Computed values

| Compound | Space group | Theory | Calculated exciton binding energy E_b accounted for in the optical band gap [eV] |
|---|---|---|---|
| TlInCl2 | P21/m | the Wannier-Mott model (on r2SCAN's masses and permittivity) | 0.12 |